{"compound": "(101̄0) NiAs-type SnCu surface", "system": "thickness t = 10.7 Å", "method": "LDA", "density of states within about 0.2 eV of the Fermi level [states/eV per atom]": 0.484}
{"compound": "(0001) ω-Ti surface", "system": "thickness t = 12.1 Å", "method": "PBEsol", "density of states within about 0.2 eV of the Fermi level [states/eV per atom]": 0.970}
{"compound": "wurtzite CdTe", "space_group": "P63mc", "system": "(10-10) surface, 12.1 Å film", "observed": "CdTe (F-43m): ionisation energy 5.9 eV (photoemission threshold)", "method": "r2SCAN+rVV10", "ionization energy [eV]": 5.59}
{"compound": "TiS", "space_group": "P63/mmc", "system": "W substituting for Ti, 1 in 18", "method": "GFN1-xTB (tight binding)", "density of states within about 0.4 eV of the Fermi level [states/eV per atom]": 2.731}
{"compound": "In5GaTe5Se", "system": "sheet", "method": "PBE", "remark": "doubtful: it includes the strain energy of another functional's geometry", "formation energy [eV per atom]": -0.36}
{"compound": "ordered Mo₀.₅W₀.₅S₂", "space_group": "P6̄m2", "system": "substitutional Cl on the S site (Cl_S) (next to 3 W), 1 out of 16", "method": "PBE", "remark": "doubtful", "net spin moment of the cell [μB]": 0.001, "largest spin moment on one atom [μB]": 0.000}
{"compound": "(110) CsCl-type CoTi surface", "system": "thickness t = 10.5 Å", "method": "SevenNet-0 (machine-learned potential)", "surface energy [J/m²]": 1.41}
{"compound": "Ga2AsSb", "space_group": "Pmc21", "system": "(010) surface, 14.6 Å film", "method": "PBE", "ionization energy [eV]": 4.45}
{"compound": "η-MgZn₂", "system": "substitutional In on the Mg site (In_Mg), 1 out of 12", "method": "PBEsol", "lattice constant a [Å]": 5.150, "lattice constant c [Å]": 8.364, "mean distance from the doped site to its 16 nearest neighbours [Å]": 3.073, "change in volume per atom [%]": 0.825}
{"compound": "1T-PtSe₂", "system": "2D sheet, 1L", "method": "LDA", "cleavage energy [J/m²]": 0.39}
{"compound": "MoSSe", "space_group": "C2/m", "system": "2D sheet, 1L", "method": "BLYP", "electron effective mass [electron masses]": 0.54}
{"compound": "w-BN", "system": "with -0.75% equibiaxial strain applied parallel to (0001)", "observed": "unstrained BN (phase not stated): band gap 6.4 eV (300 K, indirect)", "method": "HSE03", "theoretical widest gap near the Fermi level [eV]": 6.190, "theoretical gap between filled and empty levels [eV]": 6.190}